Simulation summary

compound, space group, system, functional, remark, result
amorphous InGaZnO₄, -, "Ga atom (with a share of the trapped electrons; neighbours O at 1.92, 1.93, 1.95 and 2.02 Å; nearest metal Zn at 3.07 Å; 1.85 Å from the defect) at an O vacancy (charge 0; the missing O was bonded to 3 In and 1 Ga; nearest metals Ga at 1.8 Å, In at 2.0 Å, In at 2.3 Å, In at 2.6 Å and Ga at 3.6 Å)", HSE06 on r2SCAN geometries, "such values missed their lab check; a learned potential made the glass; it may ionize in a larger cell; the sign means little, as η is near 1", ⁷¹Ga quadrupolar coupling constant C_Q 14.9 MHz; quadrupolar asymmetry 0.88
Mg in place of one Rh atom in the top plane of the Rh(111) surface, -, -, r2SCAN+rVV10 on rescaled rev-vdW-DF2 geometries, the same calculation in rev-vdW-DF2 missed its lab check on pure metals; the slab may have a lower magnetic state, "substitutional energy of Mg at the Rh site (μ_Mg and μ_Rh from the pure solids) -1.42 eV; seg. energy (ref. like site at depth 4.3 Å, negative favors this site) -0.87 eV"
"slab model of the orthorhombic Pca21 Hf₀.₅Zr₀.₅O₂ (011) surface (free-standing, 8 cation layers)", -, "polar axis c, Hf and Zr in alternate planes, with 1 HCl taken up on each face per 37 Å² cell", r2SCAN+rVV10, not checked against measurements; it may have no barrier to the lower form; only metastable, "distance between cation planes 1 and 2, counting from the positively polarised side 1.529 angstrom; distance between cation planes 2 and 3, counting from the positively polarised side 1.938 angstrom; distance between cation planes 3 and 4, counting from the positively polarised side 1.743 angstrom; distance between cation planes 4 and 5, counting from the positively polarised side 1.886 angstrom; distance between cation planes 5 and 6, counting from the positively polarised side 1.681 angstrom; distance between cation planes 6 and 7, counting from the positively polarised side 1.937 angstrom"
Co(CH₂CCH₂)(CO) adsorbed on the Co (0001) facet, -, -, r2SCAN+rVV10//rev-vdW-DF2, the same calculation in rev-vdW-DF2 missed its lab check, "formation energy relative to Co(s), CH₄(g), H₂O(g) and H₂(g) 5.13 eV"
amorphous In-Ga-Zn oxide (In:Ga:Zn = 10:1:1), -, "O atom (bonded to 2 In and 1 Ga; 2.38 Å from the defect) at an O vacancy holding two H (charge 0; as two H on metals; the missing O was bonded to 2 In, 1 Ga and 1 Zn; nearest metals Ga at 2.2 Å, Zn at 2.2 Å, In at 2.2 Å, In at 2.3 Å and In at 3.6 Å)", DFT (r2SCAN), not checked against measurements; a learned potential made the glass; with the core hole its sign may differ, initial-state O 1s core-level shift (CLS) from the mean O binding energy in the defect-free film -0.37 eV; change in the atom's initial-state O 1s binding energy on introducing the defect -0.01 eV
TaN(001)/a-Al₂O₃/TaN(001) stack with 4.8 extra O atoms per nm², -, Al atom (bonded to 4 O at 1.75 to 1.79 Å; 5.0 Å into the amorphous Al2O3 from the electrode's outer plane) in a stack, PBEsol ΔSCF on r2SCAN geometries, "atoms' shifts narrowly missed their lab check; one small model of the interface; the stack has a lower, rebuilt form; the oxide's binding energies are probably too high", Al 2p core-level binding energy referenced to EF and calibrated against one experimental peak 75.51 eV
Er-substituted polar orthorhombic Hf₀.₅Zr₀.₅O₂ with Er on 6.25% of cation sites and 1.56% of the O sites vacant to compensate it, -, "(111) film at -2% biaxial strain, one quasi-random Hf15Zr15Er2O63 cell, single domain, axis 1 the long one and 3 along the polarization as counted from fluorite", DFT (LDA), not checked against measurements, stiffness coefficient C44 86 GPa; stiffness coefficient C55 90 GPa; stiffness coefficient C66 128 GPa
decomposition of adsorbed CH₃C(CH₃)NCCH₂ to adsorbed CH₃C(CH₃)NC and adsorbed CH₂ on Ni/Si-terminated NiSi(111), -, -, optB88-vdW//rev-vdW-DF2, not checked against measurements, "surface reaction energy ΔE, each adsorbate in its own cell -0.24 eV"
an isolated pair of neutral Pd and I atoms, -, "lowest electronic state found, head-on collision, by centre-of-mass energy", scalar-relativistic PBE0, not checked against measurements, classical turning point at 1 eV 1.960 angstrom; classical turning point at 3 eV 1.871 angstrom; classical turning point at 10 eV 1.698 angstrom; classical turning point at 30 eV 1.485 angstrom; classical turning point at 100 eV 1.223 angstrom; classical turning point at 300 eV 0.981 angstrom
monoclinic ZrO₂, P2₁/c, "Te_O, on the O site with 3 Zr neighbours at a mean 2.09 Å, net spin 0 μB at charge +2 and 1 μB at charge +1, in a metastable form at charge +1", HISS, it has rearranged away from the named sites; one charge is never the lowest (negative U); the host also self-traps holes; such values missed their lab check, "vertical PL energy, valence band hole captured by the defect at q = +1 2.22 eV; vertical valence-band-to-defect transition energy, initial charge +2 5.62 eV"
an O vacancy near the interface of amorphous Al2O3 on amorphous InGaZnO4, -, "6.6 Å into the amorphous InGaZnO4 from interface 2, at a site bonded to 2 Ga + 1 In + 1 Zn", hybrid DFT (HSE06), one site in one model; one charge is only metastable; the glass itself may hold the carrier; includes a wider rearrangement of the stack; not converged with the cell's size; a lower structure may be missing; this method missed its lab check; includes rebonding, "vertical defect level above the valence band edge of amorphous InGaZnO₄, charge state +1 to +2 1.32 eV; E(q = +2, geometry of q = +1) − E(q = +2, relaxed geometry) 1.44 eV; configuration-coordinate difference ΔQ between the +2 and +1 charge states 24.1 amu^½ Å"
clean W(110), -, "HfCl4 adsorbed on a full inhibitor layer of 3-hexyne (bound by hexyne → C6H9* + ½ H2; 3.4 per nm²), 1.48 nm² cell", rev-vdW-DF2//r2SCAN+rVV10, not checked against measurements, molecular adsorption energy (negative if bound) -0.40 eV
gas-phase reaction Fe(hfac)3 + H2O → Fe(OH)(hfac)2 + Hhfac, -, hfac: hexafluoroacetylacetonato, transition-state theory on r2SCAN-D4//PBE0-D3(BJ), not checked against measurements; the saddle lies below the separated products; a ground state's spin is unsure; the barrier from the reactants' complex may be much higher, log10 of the effective first-order rate constant in s⁻¹ for 100 Pa of coreactant at 200 °C -4.8; log10 of the effective first-order rate constant in s⁻¹ for 100 Pa of coreactant at 300 °C -3.5; log10 of the effective first-order rate constant in s⁻¹ for 100 Pa of coreactant at 400 °C -2.6
ReHfSi, P6̄2m, r2SCAN structure, r2SCAN + spin-orbit coupling + Boltzmann transport with a constant mean free path, the same calculation in r2SCAN missed its lab check; so anisotropic that a polycrystal's value can lie far from the mean, "295 K ordinary Hall coeff. (low field, B along a, − for electrons, + for holes) 13.5 ×10⁻¹⁰ m³/C; low-field ordinary Hall coefficient RH at 295 K for B ∥ c 14.4 ×10⁻¹⁰ m³/C; ordinary Hall effect (OHE) coefficient averaged over orientations at 295 K (weak field, negative for electrons) 13.8 ×10⁻¹⁰ m³/C"
the fourth intermediate in the aqueous cleavage of the Si-O bond of Si(OSiH3)2(NH2)-OSiH3 (a cluster model of silicon oxynitride) by H3PO4, -, "3 further explicit waters, etchant at 1 mol/L, associative path; at this point: adduct", B3LYP-D4/C-PCM, -, Si–O distance to the leaving group 1.923 angstrom
clean Ta(110), -, "ordered monolayer of the thiol C8H18S (R-SH → RS* + ½ H2, R = octyl), 5.21 molecules per nm², 2 per cell", rev-vdW-DF2, -, number of tail bonds in the gauche conformation 0 per cell; average number of bonds anchoring the adsorbate to the surface 3.5 per molecule; average S(molecule)–Ta(surface) bond distance 2.53 angstrom